The (110) surface of V4WIr5 in P4/mmm (3.9 Å film) was studied in DFT (PBEsol), where its work function Φ equals 4.7 eV.
The (010) surface of MgCd2ZnO4 in C2/m (7.9 Å film) was studied in HISS, where its CBM depth below vacuum equals 3.8 eV.
Within DFT-LDA, a neutral Li interstitial in HfVBr6 in P-31m (24-atom cell, from the pure elements) (remark: doubtful: it includes the strain energy of another functional's geometry) is found to have a formation energy of -1.6 eV.
A germanium dopant on a carbon site in hexagonal Nb<sub>4</sub>AlSnC<sub>2</sub> in P-6m2 (1 in 8) was studied in PET-OMat-S (machine-learned potential), where its energy of substitution equals 3.4 eV.
V5CrPd2 in P-4m2 was studied in PBEsol+SOC (remark: doubtful), where its total magnetic moment per atom equals 0.1 μ_B/atom.
The (10-10) surface of Mg4Au3In in R-3m (6.8 Å film) was studied in HSE06 hybrid DFT (remark: doubtful: it includes the strain energy of another functional's geometry), where its surface energy per unit area equals 0.8 J/m^2.
Within r2SCAN+rVV10, Cd substituting for Al in NiAs-type AlAs in P63/mmc (1 in 24) is found to have an electronic density of states near the Fermi level (within about 0.4 eV) of 0.235 states/eV per atom.
monoclinic AgBi<sub>2</sub>F<sub>8</sub> in C2/m was studied in SevenNet-0 (machine-learned potential), where its wavenumber of the lowest-lying optical phonon at the Brillouin zone centre (negative if imaginary) equals 31.63 cm^-1.
Within optB86b-vdW, tetragonal ScMnGe(001) surface in P4/nmm (20.2 Å film) is found to have a total magnetic moment per atom of 0.7 μ_B/atom.
orthorhombic LiCNS(010) surface in Pnma (5.4 Å film) was studied in r2SCAN meta-GGA (remark: doubtful: the cells may differ in a second way, such as a distortion that only some of them made, so their differences needn't come from the stated change), where its CBM depth below vacuum equals 2.5 eV.
tetragonal Sc<sub>2</sub>NiAl<sub>4</sub>Ge<sub>2</sub>(001) surface in I4/mmm (9.3 Å film) was studied in DFT-LDA (remark: doubtful: it includes the strain energy of another functional's geometry), where its surface energy per unit area equals 1.3 J/m^2.
A neutral Cu vacancy (next to 4 Al, 4 Cu and 4 Nb) in TaNbCu3Al3 in P4mm (32-atom cell) was studied in DFT (PBEsol), where its electronic density of states near the Fermi level (within about 0.4 eV) equals 0.551 states/eV per atom.
An aluminum dopant on a zinc site (site 2 of 2) in tetragonal MgZn<sub>7</sub>O<sub>8</sub> in I-4m2 (1 in 14) was studied in r2SCAN meta-GGA, where its spectral reflectance at 589 nm equals 3.375 %, its index of refraction at 589 nm equals 1.449, its extinction coefficient at 589 nm equals 0.029, its index of refraction at 193 nm equals 1.964 and its extinction coefficient at 193 nm equals 0.391.
Within WC, the (010) surface of TlSbO4 in Cmmm (10.8 Å film) is found to have a CBM depth below vacuum of 7.0 eV.
Within r2SCAN meta-GGA, V5Sb4 in I4/m is found to have a ΔH<sub>f</sub> of -0.2 eV/atom.
Within SCAN+rVV10, orthorhombic Ag<sub>2</sub>CuAl<sub>2</sub>(010) surface in Imm2 (7.5 Å film) is found to have an electronic density of states near the Fermi level (within about 0.2 eV) of 0.411 states/eV per atom.
Within r2SCAN meta-GGA, a chlorine dopant on a tellurium site (next to 2 Mg and 2 Zn) in orthorhombic MgCdZnTe<sub>3</sub> in Imm2 (1 in 15) is found to have a unit-cell edge length a of 4.531 Å, a b-axis lattice constant of 4.551 Å, a unit cell dimension c of 19.15 Å, an average nearest-neighbor distance at the 4-coordinate dopant site of 3.025 Å and a relative variation of the volume per atom of 1.419 %.
monoclinic FePd<sub>2</sub>Ni<sub>6</sub>(010) surface in C2/m (5.3 Å film) was studied in HSE03, where its work function Φ equals 4.3 eV.
Within rev-vdW-DF2, the neutral calcium self-interstitial in tetragonal Ca<sub>2</sub>Ir<sub>4</sub>ZnP<sub>3</sub> in P-4m2 (30-atom cell) is found to have an electronic density of states near the Fermi level (within about 0.4 eV) of 0.370 states/eV per atom.
A neutral F vacancy in WPO4F in C2/c (28-atom cell, from the pure elements) was studied in DFT (PBEsol), where its formation energy equals 1.9 eV.
A zirconium dopant on a strontium site (next to 7 Zn) in orthorhombic Sr<sub>4</sub>MgZn<sub>3</sub> in Pmm2 (1 in 16) was studied in r2SCAN meta-GGA, where its unit-cell edge length a equals 4.379 Å, its b-axis lattice constant equals 4.698 Å, its unit cell dimension c equals 12.54 Å, its average nearest-neighbor distance at the 7-coordinate dopant site equals 3.027 Å and its relative variation of the volume per atom equals -3.317 %.
Within r2SCAN meta-GGA, a neutral oxygen vacancy defect (next to 2 Ta) in trigonal K<sub>3</sub>TiTa<sub>2</sub>O<sub>9</sub> in P-3m1 (30-atom cell) is found to have a mean outward relaxation of the nearest neighbours around the defect of 0.267 Å and a greatest distance moved by any host atom of 0.267 Å.
The (101) surface of Ca3W2N6 in I4/mmm (7.6 Å film) was studied in r2SCAN meta-GGA, where its calculated smallest valence-to-conduction band gap at the same k-point equals 1.248 eV.
majindeite (Mg<sub>2</sub>Mo<sub>3</sub>O<sub>8</sub>) was studied in optB88-vdW (remark: doubtful: it includes the strain energy of another functional's geometry), where its ΔH<sub>f</sub> equals -2.5 eV/atom.
Within WC, F substituting for O in Zr4C3O in Cmmm (1 in 4) (remark: doubtful: it includes the strain energy of another functional's geometry) is found to have an energy of substitution of 1.3 eV.
Within SevenNet-0 (machine-learned potential), tetragonal YBiSb<sub>4</sub>O<sub>8</sub>BrCl in I4mm is found to have a ΔH<sub>f</sub> of -1.7 eV/atom.
orthorhombic YBiO<sub>2</sub>Se in Cmcm was studied in SevenNet-l3i5 (machine-learned potential), where its polycrystalline shear wave velocity equals 1.684 km s⁻¹ and its Debye temperature from elastic constants equals 212.9 K.
An arsenic dopant on an oxygen site (next to 3 Ca and 3 Mg) in trigonal Ca<sub>2</sub>MgO<sub>3</sub> in P-3m1 (1 in 12) was studied in DFT (PBEsol), where its net μ<sub>spin</sub> per cell equals 1 Bohr magnetons and its maximum local spin moment equals 0.346 Bohr magnetons.
Within SevenNet-0 (machine-learned potential), a sulfur dopant on a carbon site (site 3 of 3) in rhombohedral TaNb<sub>5</sub>C<sub>6</sub> in R32 (1 in 12) is found to have an energy of substitution of -0.1 eV.
Within r2SCAN+rVV10, Re substituting for Ga in MnGaGe in P4/nmm (1 in 8) is found to have an electronic density of states near the Fermi level (within about 0.4 eV) of 0.413 states/eV per atom, a spin polarization near the Fermi level of -13.02 %, a net μ<sub>spin</sub> per cell of 24.79 Bohr magnetons and a maximum local spin moment of 3.385 Bohr magnetons.
Within r2SCAN meta-GGA, the (001) surface of Sc2Se3 in Fddd (22.8 Å film) is found to have an E<sub>vac</sub> − E<sub>VBM</sub> of 5.4 eV.
The (11-20) surface of ScZrSnC in P-6m2 (6.7 Å film) was studied in DFT-LDA (remark: doubtful: it includes the strain energy of another functional's geometry), where its surface energy per unit area equals 2.0 J/m^2.